Computed values

Cs₃MoO₈ (cesium molybdenum oxide) [I4̄2m] was studied in DFT (PBEsol), where its formation energy equals -1.3 eV/atom. Ag₉NTe₃ [Pm3̄m] was studied in BEEF-vdW, where its formation energy equals 0.3 eV/atom. Ag₂CdSiS₃Te [Cm] was studied in r2SCAN meta-GGA, where its formation energy equals -0.5 eV/atom. Within vdW-DF2, EuCuTeF [P4/nmm] is found to have a formation energy of -2.0 eV/atom. Ni₂TeSe₆ [P3̄1m] was studied in AM05, where its formation energy equals -0.1 eV/atom. Within r²SCAN+rVV10, Rh5GaP [P4/mmm] is found to have a formation energy of -0.5 eV/atom. BaPb₅ZrO₈ (barium lead zirconium oxide) [Immm] was studied in HSE06 hybrid DFT, where its formation energy equals -1.6 eV/atom. Within DFT (PBEsol), Cu₂TeSe₆ [P3̄1m] is found to have a formation energy of 0.0 eV/atom.